Computed values

KVCl3 (space group P63/mmc); mBEEF (remark: not the ground state); net spin moment 0.60 μ_B/atom
Ti2S3 (space group C2/m), on the lattice of Sc2S3; HSE06; net spin moment 0.40 μ_B/atom
cubic CoWTa₂ (space group No. 225), lattice parameters set to Ta₂WRu values; HSE06; net spin moment 0.29 μ_B/atom
L12 AlNi₃, +2.4% biaxial strain parallel to (110); HSE06; net spin moment 0.31 μ_B/atom [experiment: unstrained AlNi3 (L12, Pm-3m): saturation moment per atom 0.0575 μB]
V2Mo2SSe7 (space group P3m1); rMS-RPBEl; net spin moment 0.16 μ_B/atom
tetragonal Fe₂Pb₂OS₂F₂ (space group No. 139), under biaxial strain of -3% in the (001) plane, other dimensions fixed; r2SCAN; net spin moment 0.89 μ_B/atom
tetragonal CoFe₂ (space group No. 139), external pressure of 12 GPa; HSE06; net spin moment 2.55 μ_B/atom
1T-VS2 (space group P-3m1), +3.38% shear strain between [11-20] and [0001]; HSE06+D3(BJ); net spin moment 0.33 μ_B/atom
FeGaPb (space group F-43m); HSEsol (remark: not the ground state); net spin moment 0.87 μ_B/atom
L21 InPd₂Gd, +2% biaxial strain parallel to (001); r2SCAN; net spin moment 1.83 μ_B/atom
L10 MnPd (space group P4/mmm), +3% uniaxial strain along [001]; rSCAN; net spin moment 0.00 μ_B/atom
orthorhombic VCa₂O₃ (space group No. 71), ε_[010] = -1.6%, uniaxial; PBEsol+U+SOC; net spin moment 0.00 μ_B/atom
Y6Co4NiPd (space group I4/mmm), -1.2% uniaxial strain along [100]; PBEsol; net spin moment 0.15 μ_B/atom
tetragonal CoWZrSi₂ (space group No. 119), +3% biaxial strain parallel to (110); PBEsol+SOC; net spin moment 0.29 μ_B/atom
NiPtF6 (space group R-3), -0.75% biaxial strain in the (10-10) plane; PBEsol+U; net spin moment 0.25 μ_B/atom [experiment: unstrained NiPtF6 (LiSbF6 type, R-3): saturation moment per atom 0.136 μB (4.2 K, magnetization vs 1/H)]
Sr2MnSnO6 (space group I4/m), -1.2% biaxial strain in the (001) plane; HSE06; net spin moment 0.30 μ_B/atom
ZrCuSiAs-type CuCeOSe, lattice parameters set to CeCuOTe values; r2SCAN; net spin moment 0.25 μ_B/atom
tetragonal CuCeOS (space group No. 129); HSE06; net spin moment 0.25 μ_B/atom
YMoO3 (space group Pnma), +1.2% uniaxial strain along [001]; PBEsol (remark: not the ground state); net spin moment 0.15 μ_B/atom
NiAs-type CrS (space group No. 194), lattice parameters set to NbS values; r2SCAN; net spin moment 1.95 μ_B/atom
tetragonal Ir₂FeTa (space group No. 119); WC (remark: not the ground state); net spin moment 0.53 μ_B/atom
triclinic Cu₃As₂O₈ (space group No. 2); HSE06 (remark: not the ground state); net spin moment 0.23 μ_B/atom
CrFe4 (space group I4/mmm); PBEsol; net spin moment 1.61 μ_B/atom
CsOsF6 (space group R-3); r2SCAN+SOC; net spin moment 0.36 μ_B/atom
rhombohedral CeRbS₂ (space group No. 166); HSE03; net spin moment 0.25 μ_B/atom
Mn2CdHgS3Se (space group Pm); EV93 (remark: not the ground state); net spin moment 1.25 μ_B/atom
Y2Co4SiGeAs2 (space group Amm2); WC; net spin moment 0.25 μ_B/atom
trigonal MnTiBa₂Se₆ (space group No. 164), +1.5% biaxial strain parallel to (0001); PBEsol (remark: not the ground state); net spin moment 0.28 μ_B/atom
L12 Pd₃Cr; BLYP (remark: not the ground state); net spin moment 0.77 μ_B/atom
tetragonal Au₂Ti (space group No. 139), -2.4% biaxial strain parallel to (100); HSE06; net spin moment 0.25 μ_B/atom
trigonal Gd₃As₂Bi (space group No. 164); LDA+U; net spin moment 3.52 μ_B/atom
tetragonal TaFeO₄ (space group No. 119); HSE06; net spin moment 0.00 μ_B/atom